Computed values

Calculations on TaNbRu5Pt [Pmm2] ((001)-plane biaxial strain: -3%) with PBE yield a d_max from Ru to its first coordination shell of 2.796 Å and a strain perpendicular to the (001) plane of 3.456 %.
With PBE, we obtain for TiTaNb5Ru7 [Amm2] (-1% uniaxial strain along [100]) a d_max from Ru to its first coordination shell of 3.137 Å and an average transverse strain of 0.310 %.
With PBEsol, we obtain for ruthenium diselenide [Pnnm] ([010] axis strained uniaxially by -0.8%) a d_max from Ru to its first coordination shell of 2.455 Å and an average transverse strain of 0.168 %.
Calculations on RuNbO4 [Cmmm] (-1.2% uniaxial strain along [010]) with PBEsol yield a d_max from Ru to its first coordination shell of 1.994 Å and an average transverse strain of 0.206 %.
Calculations on RuCoSn2 [P21] ((010)-plane biaxial strain: -0.5%) with PBE yield a d_max from Ru to its first coordination shell of 3.214 Å and a strain perpendicular to the (010) plane of 0.464 %.
Calculations on RuNi3Si8 [Cmmm] ((001)-plane biaxial strain: +1%) with PBEsol yield a d_max from Ru to its first coordination shell of 2.410 Å and a strain perpendicular to the (001) plane of -0.937 %.
With PBEsol, we obtain for Ta2Ru2IrCo3 [C2/m] ((001)-plane biaxial strain: -0.75%) a d_max from Ru to its first coordination shell of 2.664 Å and a strain perpendicular to the (001) plane of 0.423 %.
With LDA, we obtain for NbRu2IrO8 [Cmm2] ([001] axis strained uniaxially by +2%) a d_max from Ru to its first coordination shell of 2.046 Å and an average transverse strain of -0.803 %.
Calculations on RuVO4 [P21/c] ((001)-plane biaxial strain: +2%) with PBEsol yield a d_max from Ru to its first coordination shell of 2.012 Å and a strain perpendicular to the (001) plane of -1.749 %.
With PBE, we obtain for double perovskite LiLa2RuO6 ([010] axis strained uniaxially by +0.75%) (remark: not the ground state) a d_max from Ru to its first coordination shell of 1.981 Å and an average transverse strain of -0.211 %.
With r2SCAN, we obtain for Nb2Ru4CuAl3 [Amm2] a d_max from Ru to its first coordination shell of 3.127 Å.
With PBEsol, we obtain for Ba2LaRuO6 [P-1] (-1% uniaxial strain along [100]) a d_max from Ru to its first coordination shell of 1.957 Å and an average transverse strain of 0.384 %.
Calculations on La3Ru4Fe4B6 [Fmm2] with PBEsol yield a d_max from Ru to its first coordination shell of 2.257 Å.
With PBEsol, we obtain for Ru7Co [Amm2] ([001] axis strained uniaxially by +1%) a d_max from Ru to its first coordination shell of 2.724 Å and an average transverse strain of -0.244 %.
With PBEsol, we obtain for RuCo3Si8 [Cmmm] (-0.75% biaxial strain in the (001) plane) a d_max from Ru to its first coordination shell of 2.416 Å and a strain perpendicular to the (001) plane of 0.842 %.
With PBEsol, we obtain for RuTiS4 [Cmmm] (at 7.5 GPa) a d_max from Ru to its first coordination shell of 2.295 Å and a change in cell volume of -5.473 %.